First-principles data

[optB86b-vdW on r²SCAN geometries] WC (P-6m2), Fe on W's site (remark: not checked against measurements): Fe impurity formation energy, referenced to bulk Fe and bulk W = 1.95 eV